Calculated properties

CsSb4O6Cl [P6/mmm] by rev-vdW-DF2 -> density 4.47 g/cm³, energy above competing phases 69 meV/atom
CuSi2P3 [Imm2] by r2SCAN+rVV10 -> density 3.32 g/cm³, energy above competing phases 5 meV/atom, cohesive energy 4.33 eV/atom
caesium tin bromide [I4/mcm] by r2SCAN+rVV10 -> density 4.29 g/cm³, energy above competing phases 1 meV/atom, cohesive energy 3.09 eV/atom
Ca8As [P-3m1] by DFT (r2SCAN) -> density 1.73 g/cm³, cohesive energy 2.47 eV/atom
La5Y [P63/mmc] by DFT (r2SCAN) -> density 5.94 g/cm³, cohesive energy 3.94 eV/atom
LiHgBi [F-43m] by DFT (r2SCAN) -> density 8.72 g/cm³, cohesive energy 1.71 eV/atom, states at Fermi level 0.122 per eV per atom
NiP4 [I41/a] by DFT (r2SCAN) -> density 3.73 g/cm³, energy above competing phases 45 meV/atom, cohesive energy 3.86 eV/atom, states at Fermi level 0.01 per eV per atom
Ag2Pb3Bi [Fmm2] by DFT (r2SCAN) -> density 10.98 g/cm³, energy above competing phases 37 meV/atom, cohesive energy 2.71 eV/atom, states at Fermi level 0.43 per eV per atom